{"formula": "Pd4Si3Ge", "sg": "Pm", "xc": "DFT-PBEsol", "DOS near EF (about ±0.4 eV) [states/eV per atom]": 0.267, "mixing energy relative to PdSi and PdGe in the Pnma structure [meV atom⁻¹]": 4.699}
{"formula": "Ga2AlPSb2", "sg": "No. 156", "case": "zinc-on-aluminum substitution (ZnAl), 1 of 4 replaced", "xc": "DFT-PBE", "DOS near EF (about ±0.4 eV) [states/eV per atom]": 0.133}
{"formula": "indium gallium antimonide In2GaSb3", "sg": "No. 156", "case": "neutral antimony vacancy defect (VSb) (next to 1 Ga and 3 In), 24-atom supercell", "xc": "DFT-PBEsol", "DOS near EF (about ±0.4 eV) [states/eV per atom]": 0.165}
{"formula": "hafnium niobium carbide HfNbC2", "sg": "No. 156", "xc": "DFT-PBE", "DOS near EF (about ±0.4 eV) [states/eV per atom]": 0.445}
{"formula": "lanthanum iron antimonide LaFe4Sb12", "sg": "No. 204", "case": "ruthenium-on-iron substitution (RuFe), dopant: Ru, 25%", "xc": "PW91", "remark": "doubtful", "DOS near EF (about ±0.4 eV) [states/eV per atom]": 0.344, "spin polarization near the Fermi level [%]": -25.50}
{"formula": "Ti3S5Se", "sg": "No. 156", "case": "bromine-on-sulfur substitution (BrS) (site 2 of 5), 1 of 20 replaced", "xc": "r²SCAN+D3(BJ)", "DOS near EF (about ±0.4 eV) [states/eV per atom]": 0.221}
{"formula": "orthorhombic platinum silicide", "sg": "No. 62", "xc": "PW91", "DOS near EF (about ±0.4 eV) [states/eV per atom]": 0.245}
{"formula": "C15 Laves phase BaPd2", "sg": "No. 227", "case": "neutral interstitial nitrogen atom (N_i), 24-atom supercell", "xc": "DFT-r2SCAN", "remark": "doubtful", "DOS near EF (about ±0.4 eV) [states/eV per atom]": 0.269}
{"formula": "TaMoS2Se2", "sg": "No. 187", "case": "bismuth-on-tantalum substitution (BiTa), 1 of 4 replaced", "xc": "rVV10", "DOS near EF (about ±0.4 eV) [states/eV per atom]": 0.237}
{"formula": "Au-Hg-Sn compound Au9HgSn2", "sg": "No. 5", "xc": "PBE+D3(BJ)", "DOS near EF (about ±0.4 eV) [states/eV per atom]": 0.298}
{"formula": "hafnium zirconium titanium nitride HfZrTi2N2", "sg": "No. 65", "case": "neutral zirconium vacancy defect (VZr), 24-atom supercell", "xc": "DFT-r2SCAN", "DOS near EF (about ±0.4 eV) [states/eV per atom]": 0.553}
{"formula": "InAlNSb", "sg": "No. 156", "case": "neutral antimony antisite on the aluminum site (SbAl), 36-atom supercell", "xc": "DFT (LDA)", "DOS near EF (about ±0.4 eV) [states/eV per atom]": 0.272}
{"formula": "Ag-Cu-Sn compound Ag11CuSn4", "sg": "No. 25", "case": "germanium-on-tin substitution (GeSn) (site 1 of 4), dopant: Ge, 25%", "xc": "r²SCAN+D3(BJ)", "DOS near EF (about ±0.4 eV) [states/eV per atom]": 0.233}
{"formula": "Sc-Cu compound ScCu2", "sg": "No. 139", "case": "silver-on-copper substitution (AgCu), 1 of 18 replaced", "xc": "DFT-PBE", "DOS near EF (about ±0.4 eV) [states/eV per atom]": 0.406}
{"formula": "Mo3Al3Si2Ge", "sg": "No. 5", "xc": "DFT-PBEsol", "DOS near EF (about ±0.4 eV) [states/eV per atom]": 0.456, "mixing energy relative to MoAlGe and MoAlSi in the P3212 structure [meV atom⁻¹]": 2.656}
{"formula": "Co3Ru", "sg": "Pm-3m", "xc": "DFT-PBE", "DOS near EF (about ±0.4 eV) [states/eV per atom]": 1.620, "spin polarization near the Fermi level [%]": -3.97, "G_Hill [GPa]": 119.4, "E_VRH [GPa]": 301.1, "ω_max(Γ) of the simulation cell [cm⁻¹]": 223.5, "largest single-site spin moment (m_max) [Bohr magnetons]": 1.033}
{"formula": "thorium scandium arsenide ThSc3As4", "sg": "No. 221", "case": "neutral thorium vacancy defect (VTh), 32-atom supercell", "xc": "MS2", "DOS near EF (about ±0.4 eV) [states/eV per atom]": 0.217}
{"formula": "Si5C3Ge2", "sg": "No. 8", "xc": "DFT-PBE", "DOS near EF (about ±0.4 eV) [states/eV per atom]": 0.224}
{"formula": "tantalum tungsten silicide TaW3Si8", "sg": "No. 12", "xc": "DFT-PBE", "DOS near EF (about ±0.4 eV) [states/eV per atom]": 0.212}
{"formula": "rock-salt HfN", "sg": "Fm-3m", "case": "W substituting for Hf, 12.5% W", "xc": "PW91", "DOS near EF (about ±0.4 eV) [states/eV per atom]": 0.309}
{"formula": "thorium cobalt silicide ThCoSi3", "sg": "No. 107", "xc": "DFT-PBEsol", "DOS near EF (about ±0.4 eV) [states/eV per atom]": 0.378}
{"formula": "Al-Pb compound AlPb", "sg": "No. 123", "xc": "LAK", "remark": "doubtful", "DOS near EF (about ±0.4 eV) [states/eV per atom]": 0.535}
{"formula": "tantalum aluminum boride TaAlB4", "sg": "No. 47", "case": "neutral boron vacancy defect (VB) (site 2 of 2), 24-atom supercell", "xc": "DFT-PBE", "DOS near EF (about ±0.4 eV) [states/eV per atom]": 0.181}
{"formula": "palladium platinum nickel germanide Pd3Pt2NiGe3", "sg": "No. 6", "xc": "DFT-PBEsol", "DOS near EF (about ±0.4 eV) [states/eV per atom]": 0.263}
{"formula": "Sn3CSi12", "sg": "No. 156", "xc": "DFT-PBE", "DOS near EF (about ±0.4 eV) [states/eV per atom]": 0.142, "mixing energy relative to SnSi3 and CSi3 in the P3m1 structure [meV atom⁻¹]": 16.70}
{"formula": "indium manganese oxide InMnO3", "sg": "No. 194", "case": "neutral oxygen vacancy defect (VO) (4-fold site), 30-atom supercell", "xc": "DFT-PBEsol", "remark": "not the ground state", "DOS near EF (about ±0.4 eV) [states/eV per atom]": 0.190, "spin polarization near the Fermi level [%]": 13.59, "net spin magnetic moment per cell [Bohr magnetons]": 22.79, "largest single-site spin moment (m_max) [Bohr magnetons]": 3.760}
{"formula": "TiSn2S3Se3", "sg": "No. 156", "xc": "r²SCAN+D3(BJ)", "DOS near EF (about ±0.4 eV) [states/eV per atom]": 0.102}
{"formula": "strontium hafnium niobium oxide Sr3HfNb2O9", "sg": "No. 65", "xc": "DFT-PBE", "DOS near EF (about ±0.4 eV) [states/eV per atom]": 0.192}
{"formula": "TaWS2Se2", "sg": "No. 156", "case": "neutral sulfur interstitial (S_i), 24-atom supercell", "xc": "DFT (LDA)", "DOS near EF (about ±0.4 eV) [states/eV per atom]": 0.305}
{"formula": "ordered Nb0.5Ta0.5Si", "sg": "No. 25", "case": "gallium-on-silicon substitution (GaSi) (next to 2 Nb, 6 Si and 4 Ta), dopant: Ga, 25%", "xc": "PW91", "DOS near EF (about ±0.4 eV) [states/eV per atom]": 0.422}
{"formula": "Fe-Ru compound Fe7Ru", "sg": "No. 187", "xc": "DFT-r2SCAN", "remark": "doubtful", "DOS near EF (about ±0.4 eV) [states/eV per atom]": 1.187}
{"formula": "Pt10In2AsP", "sg": "No. 47", "xc": "DFT-PBE", "DOS near EF (about ±0.4 eV) [states/eV per atom]": 0.219}